[SCAN] (1 1 0)-oriented B1 strontium sulphide surface, thickness t = 4.2 Å: IP = 4.8 eV
[DFT (PBEsol)] GaBO2S [Ima2], (010) surface, 13.5 Å film: IP = 6.3 eV